Computed values

Compound & Symmetry & System & Functional & Remark & Result \\
\hline
gas-phase conversion of GaH(C$_{2}$H$_{5}$)$_{2}$ to GaH$_{2}$(C$_{2}$H$_{5}$) via protonolysis by H$_{2}$ with release of C$_{2}$H$_{6}$ & - & - & transition-state theory with Eckart tunneling on ωB97M-V//ωB97X-D3(BJ) & this method missed its lab check on rates & log10 rate constant (cm3 molecule-1 s-1, 100 °C, high-P limit) -29.8; log10 rate constant (cm3 molecule-1 s-1, 200 °C, high-P limit) -26.2; log10 rate constant (cm3 molecule-1 s-1, 300 °C, high-P limit) -23.9; log10 rate constant (cm3 molecule-1 s-1, 400 °C, high-P limit) -22.1 \\
rhombohedral YOF & R-3m & Gd on Y's site & DD-RSH-CAM & - & nearest-neighbour Gd–O distance, charge state 0 2.31 Å; displacement of Gd from the lattice site in charge state 0 0.02 Å \\
tetragonal Ru$_{2}$Al$_{3}$ & I4/mmm & C at a vacancy trap on the Al sublattice, energetically preferred Al site, C adjacent to 4 Ru and 1 Al, includes forming the vacancy, carbon uptake from CH$_{4}$ giving off H$_{2}$, removed atom going to pure aluminum & DFT-r2SCAN & not checked against measurements & solution energy E$_{sol}$ excluding zero-point energy 4.10 eV; dissolution energy including zero-point vibrational energy 3.53 eV \\
the reaction cyclo[CCCH2CCHCHCHCH]* → CH2CCHCHCHCHCC* on Al/Cu-terminated θ-CuAl2(101) & - & - & harmonic transition-state theory on optB88-vdW//rev-vdW-DF2 & the same calculation in rev-vdW-DF2 missed its lab check on barriers & decadic logarithm of the forward rate coefficient in s⁻¹ at 200 °C 3.2; decadic logarithm of the forward rate coefficient in s⁻¹ at 300 °C 5.2; decadic logarithm of the forward rate coefficient in s⁻¹ at 400 °C 6.6; log10 k$_{b}$(300 °C) in s⁻¹, backward reaction 4.8 \\